aqueous cleavage of the Si-N bond of Si(SiH3)(NH2)2-NHSiH3 (a cluster model of silicon-rich nitride) by H3PO4, extra explicit waters: 3, etchant: 1 M, mechanism: associative
functional: ωB97M-V/C-PCM//B3LYP-D4
remark: this method missed its lab check; no saddle was found, so a constrained structure stands in for it
Gibbs energy of the first transition state relative to the separated reactants (Si-O forms and H transfer, 25 °C): 28.1 kJ/mol
Gibbs energy of the fourth transition state relative to the separated reactants (Si-N breaks, 25 °C): -13.5 kJ/mol

2H-MoSe2 (P63/mmc), interstitial Zn
functional: HSE06
remark: a lower state may be missing; this method missed its lab check
transition level above valence band (+2/+1): 0.51 eV
transition level below conduction band (+2/+1): 0.90 eV
transition level above valence band (+1/0): 0.81 eV
transition level below conduction band (+1/0): 0.60 eV

a regular Si-Si bond near the interface of SiO2 on Si0.5Ge0.5(001) strained to Si, 1.6 Å into the Si0.5Ge0.5 from interface 1, total charge 0, reaction: Si-Si + HF → Si-F + H-Si
functional: RPBE
remark: one path at one site in one model; the products have a lower arrangement; not checked against measurements
reverse barrier: 1.40 eV
reaction energy (final less initial state): 0.45 eV

hydroxylated m-ZrO2(-111) with 4.5 bridging OH/nm², reaction [C5H13O2Si]* + Ru(tmm)(CO)3 → [C5H13O2Si]Ru(tmm)(CO)2* + CO (Ru(tmm)(CO)3 = tricarbonyl(trimethylenemethane)ruthenium) at a full inhibitor layer of trimethoxy(propyl)silane (bound by Si(nPr)(OMe)3 + H* → SiC5H13O2* + CH4O; 2.3 per nm²), less one molecule per cell,, 1.33 nm² supercell, gas pressure 10 Pa
functional: transition-state theory on ωB97M-V//r2SCAN+rVV10
remark: not checked against measurements; from a constrained structure, not a true saddle; the final products' energy is unknown; with estimated vibrations
log10 of the net rate per site in s⁻¹, ignoring competing reactions (150 °C): -28.9
log10 of the net rate per site in s⁻¹, ignoring competing reactions (250 °C): -22.4
log10 of the net rate per site in s⁻¹, ignoring competing reactions (350 °C): -18.7

Mo2OsB2 (Pnnm), r2SCAN structure, axes c < a < b
functional: PBEsol + Boltzmann transport with a constant relaxation time
remark: the same calculation in r2SCAN missed its lab check on Hall coefficients for a constant mean free path
ordinary weak-field Hall coefficient at 295 K (negative if electron-like) (field along a): -1.64 ×10⁻¹⁰ m³/C
ordinary weak-field Hall coefficient at 295 K (negative if electron-like) (field along b): -0.468 ×10⁻¹⁰ m³/C
ordinary weak-field Hall coefficient at 295 K (negative if electron-like) (field along c): 1.58 ×10⁻¹⁰ m³/C
ordinary weak-field Hall coefficient at 295 K (negative if electron-like) (averaged over directions): -0.175 ×10⁻¹⁰ m³/C

non-crystalline In–Ga–Zn oxide with [In]:[Ga]:[Zn] = 1:1:4, O atom (bonded to 1 In and 3 Zn; 3.27 Å from the defect) at interstitial H (charge -1; as a hydroxyl; nearest metals Zn at 2.4 Å, Zn at 2.6 Å, Zn at 2.6 Å, Ga at 2.7 Å and In at 2.7 Å)
functional: HSE06 on r2SCAN geometries
remark: such values missed their lab check; a learned potential made the glass; the structure isn't a minimum in HSE06; it may ionize in a larger cell; metals trap two of the electrons, and in HSE06 such forms are almost never as stable as charge +1
quadrupole coupling C_Q of ¹⁷O: 3.27 MHz

AlCl3 adsorbed on Si(111), with one OH on each top Si atom, coverage 0.87 per nm², intact
functional: ωB97M-V//r2SCAN+rVV10
remark: not checked against measurements; an idealized termination
adsorption energy (against half a free Al2Cl6 molecule): -1.18 eV

non-crystalline In–Ga–Zn oxide with [In]:[Ga]:[Zn] = 5:1:6, O atom (bonded to 3 In; to 2 In and 1 Zn without the defect; 1.52 Å from the defect) at interstitial H (charge -1; as a hydroxyl; nearest metals Zn at 2.3 Å, In at 2.6 Å, In at 2.8 Å, Zn at 2.9 Å and In at 2.9 Å)
functional: HSE06 on r2SCAN geometries
remark: such values missed their lab check; a learned potential made the glass; it may ionize in a larger cell; metals trap two of the electrons, and in HSE06 such forms are almost never as stable as charge +1
quadrupole coupling C_Q of ¹⁷O: -3.11 MHz

amorphous SiO2 with 4.1 OH per nm², reaction O-H* + HfCl4 → O-HfCl3* + HCl at a full inhibitor layer of bis(dimethylamino)dimethylsilane (bound by SiMe2(NMe2)2 + H* → SiC4H12N* + C2H7N; 2.1 per nm²), 1.45 nm² cell, gas at 10 Pa
functional: transition-state theory on rev-vdW-DF2//r2SCAN+rVV10
remark: not checked against measurements; from a constrained structure, not a true saddle; one patch of a glass that a learned potential made; the slab has a lower form; the top may be a constrained point on the way into the layer; with estimated vibrations
Arrhenius activation energy of the reaction from the adsorbed state (250 °C): 0.47 eV
log10 of the rate constant of the reaction from the adsorbed state in s⁻¹ (250 °C): 8.6
log10 of the reverse rate constant in s⁻¹ (250 °C): 10.4
log10 of the reaction probability per collision (250 °C): -2.2

gas-phase dissociative ionization e⁻ + PdH(acac) → Pd(acac)⁺ + H + 2 e⁻, acac: acetylacetonato
functional: ωB97M-V//ωB97X-D3(BJ)
remark: not checked against measurements
thermochemical threshold energy at 0 K: 9.82 eV

stack of HfO2/nitrided SiO2 on Si(001), interface 4, the lower (001) face of Si against SiO2
functional: HSE06
remark: one small model of the interface; this method missed its lab check
valence band offset (VBM of Si less that of amorphous SiO2): 3.95 eV
conduction band offset (CBM of amorphous SiO2 less that of Si): 2.40 eV

gaseous SeMe2, name: dimethylselenium
functional: CCSD(T)//ωB97X-D3(BJ)
vertical ionization energy: 8.37 eV

4H-SiC, point defect W_Si, at the 2a Wyckoff position with 4 C nearest neighbours, average distance 1.88 Å
functional: HSE06
remark: spin-orbit coupling matters here, and is left out; less sure for a partly filled d or f shell; the host's gap may be too narrow
transition level above valence band (+2/+1): 1.03 eV
transition level below conduction band (+2/+1): 2.10 eV
transition level above valence band (+1/0): 1.68 eV
transition level below conduction band (+1/0): 1.45 eV
experiment: SiC (4H, P63mc): defect level below the conduction band = 1.45 eV (for W, deep donor (+/0), approximate optical photoionization threshold, photo-induced absorption threshold)

Cl atom loss from gaseous TiCl2(NH2)2 to form TiCl(NH2)2
functional: PBE0-D3(BJ)//ωB97X-D3(BJ)
remark: not checked against measurements
bond dissociation energy at 0 K: 4.19 eV

reactant complex of the gas-phase oxidative addition Rh(MeCp) + HI → RhH(MeCp)I, spin triplet
functional: r2SCAN-D4//ωB97X-D3(BJ)
remark: not checked against measurements
enthalpy at 298 K relative to the separated reactants: -98.4 kJ/mol

ZrHfO4 (Pc, monoclinic), nearest-neighbor Al_Hf–Al_Hf pair, polar orthorhombic phase, Hf and Zr in alternate (001) planes, charge -2, atom: Al with 6 O at 1.85 to 2.22 Å, part of the defect
functional: r2SCAN ΔSCF
remark: such values missed their lab check, which had only other elements
core-level Al 2p binding-energy shift (relative to Al on Hf's site at charge -1): -0.56 eV
initial-state part of the Al 2p shift (relative to Al on Hf's site at charge -1): -0.59 eV
final-state (screening) part of the Al 2p shift (relative to Al on Hf's site at charge -1): 0.03 eV

Mo (Im-3m, cubic), point defect N_i, minimum-energy position, CN = 6 (N–Mo), via dissociation of NH3 into dissolved N and free H2
functional: PBEsol on rescaled r2SCAN geometries
remark: the same calculation in r2SCAN missed its lab check on heats of solution
solution energy (without zero-point energy): 1.52 eV
solution energy (with zero-point energy from r2SCAN): 1.11 eV

a-HfO2/a-InGa3Zn2O8 interface with a nearby oxygen vacancy, d = 2.5 Å from interface 1 into a-InGa3Zn2O8, first shell 2 Ga / 1 In
functional: TASK
remark: one site in one model; shallow levels aren't counted; includes a wider rearrangement of the stack; a lower structure may be missing
stable charge with the Fermi level at the VBM of amorphous InGa3Zn2O8: 2 e
stable charge with the Fermi level at the CBM of amorphous InGa3Zn2O8: 0.00 e

ZrO2:(Gd,Nb) in the polar Pca2₁ phase, on 12.5% and 12.5% of cation sites respectively, unstressed, disorder represented by a single Zr24Gd4Nb4O64 quasirandom cell
functional: LDA
remark: not checked against measurements; uncertain, as one strain is very soft
Hill bulk modulus: 205 GPa
Hill shear modulus: 100 GPa

non-crystalline In–Ga–Zn oxide with [In]:[Ga]:[Zn] = 1:3:2, Zn atom (bonded to 4 O at 1.94 to 2.10 Å), defect-free, melt-quenched sample 4
functional: r2SCAN with semicore states
remark: such values missed their lab check; a learned potential made the glass
quadrupole coupling C_Q of ⁶⁷Zn: 17.4 MHz

cubic In2O3, nearest-neighbor Ge_In–N_O pair, charge 0, C1 symmetry, local vibrational mode: the only one
functional: r2SCAN
remark: its lab check passed, but had no case like this
isotope shift of the harmonic wavenumber (¹⁵N in place of ¹⁴N at the defect's N): -18.7 cm-1

a bilayer of α-In2Se3 (fourfold side down) on α-In2Se3 (fourfold side up) sliding from AcBbA BcCaB to AcBbA CaAbC stacking, at -4% biaxial strain, sites lettered from the bottom, anions in capitals
functional: LDA
remark: the same calculation in r2SCAN+rVV10 missed its lab check; a layer's own planes slip at some shifts, so it may keep its form only by symmetry
width of a shear domain wall (Frenkel-Kontorova model): 3.78 nm

Os (P63/mmc), interstitial B at the I2 stacking fault on (0001)
functional: r2SCAN
remark: not checked against measurements
segregation energy (on the lowest site in the fault, negative if bound): -1.833 eV

Al(N(CH3)2)(C2H5)2 adsorbed on Al/Sc-terminated Al3Sc(111)
functional: rev-vdW-DF2
longest C-C bond length within the adsorbate: 1.54 Å
Al-N bond length within the adsorbate: 1.98 Å
C-N bond length within the adsorbate: 1.48 Å

gaseous Ir(NO)⁺, doublet, cation of: nitrosyliridium
functional: ωB97X-D3(BJ)
Hirshfeld charge on the Ir atom: 0.65 e
Hirshfeld charge on the nitrosyl ligand: 0.35 e
Hirshfeld spin population on the Ir atom: 1.21
Hirshfeld spin population on the nitrosyl ligand: -0.21

neon–titanium neutral-atom pair in isolation, lowest unrestricted SCF solution located
functional: scalar-relativistic r2SCAN
expectation value of S² (0.9 Å apart): 2.08
expectation value of S² (1 Å apart): 2.05
expectation value of S² (1.1 Å apart): 2.04
expectation value of S² (1.2 Å apart): 2.05
expectation value of S² (1.3 Å apart): 2.08
expectation value of S² (1.4 Å apart): 2.19

gas-phase ion-pair formation e⁻ + CoEt(CO)3 → CoEt(CO)2⁻ (rearranged) + CO⁺ + e⁻
functional: r2SCAN-D4//ωB97X-D3(BJ)
remark: not checked against measurements; the double hybrid and the other functionals disagree
thermochemical threshold energy at 0 K: 14.29 eV

complexation equilibrium [Zn(H2O)6]²⁺ + C2H2O2S²⁻ ⇌ [Zn(C2H2O2S)(H2O)4] + 2 H2O in water, ligand, in any protonation state: thioglycolate
functional: PBE0-D3(BJ)/SMD//B3LYP-D4 with 12 explicit outer waters
remark: the same calculation in ωB97M-V/SMD missed its lab check; the method's mean absolute error on like measurements is 2.2 log units
log10 of the binding constant at 25 °C: 10.7

O_i defect in amorphous In-Ga-Zn oxide, cation ratio In:Ga:Zn = 2:1:2, per-site values, averaged
functional: HSE06 (relaxed in HSE06)
remark: a learned potential made the glass; not checked against measurements, and a related check on crystals missed; the RPA puts such levels lower in energy
transition level below conduction band (0/-2): 0.77 eV

gas-phase reaction Si(NMe2)3(NiPr2) → Si(NHiPr)(NMe2)3 + propene
functional: transition-state theory on PBE0-D3(BJ)
remark: not checked against measurements
log10 of the high-pressure rate constant in s⁻¹ (200 °C): -18.8
log10 of the high-pressure rate constant in s⁻¹ (300 °C): -13.3
log10 of the high-pressure rate constant in s⁻¹ (400 °C): -9.3

amorphous Ta2O5 with 4.7 OH per nm², reaction Ru(tmm)(CO)3 → Ru(tmm)(CO)2* + CO (Ru(tmm)(CO)3 = tricarbonyl(trimethylenemethane)ruthenium) at a full inhibitor layer of aniline (bound by aniline + OH* → C6H6N* + H2O; 3.9 per nm²), 1.27 nm² cell, gas at 10 Pa
functional: transition-state theory on ωB97M-V//r2SCAN+rVV10
remark: not checked against measurements; from a constrained structure, not a true saddle; one patch of a glass that a learned potential made; the final products' energy is unknown; the slab has a lower form; with estimated vibrations
log10 of the net rate per site in s⁻¹, ignoring competing reactions (150 °C): -41.3
log10 of the net rate per site in s⁻¹, ignoring competing reactions (250 °C): -33.6
log10 of the net rate per site in s⁻¹, ignoring competing reactions (350 °C): -28.3

non-crystalline In–Ga–Zn oxide with [In]:[Ga]:[Zn] = 3:1:1, Zn atom (neighbours O at 1.91, 1.94, 1.98 and 2.15 Å; H at 1.98 Å; nearest metal Zn at 2.82 Å; 1.98 Å from the defect) at an O vacancy holding two H (charge +1; as two H on metals; the missing O was bonded to 1 In and 3 Zn; nearest metals Zn at 2.0 Å, Zn at 2.1 Å, In at 2.2 Å, Zn at 2.8 Å and Zn at 3.3 Å)
functional: r2SCAN
remark: a learned potential made the glass; the structure isn't a minimum in HSE06; this form is never the stable one in HSE06
net s spin on the atom (in its PAW sphere): -0.011 electrons
net p spin on the atom (in its PAW sphere): -0.005 electrons
net d spin on the atom (in its PAW sphere): 0.063 electrons